DFT results

Crystal  Space group  System  measured  Functional  Calculated band gap Eg [eV]
ZnCdSn2P2As2  C2  +3% uniaxial strain along [001], other dimensions held  -  LAK  0.7
La2O3 (lanthanum oxide)  R-3c  -  La2O3 (P-3m1): band gap = 6.0 eV  DD-r2SCANH  6.0
intermetallic NbPtGa  F-43m  -  -  r2SCAN-L  0.6
zincblende MgSe  -  -  band gap = 4.0 eV (zincblende)  hybrid DFT (HSE06)  3.6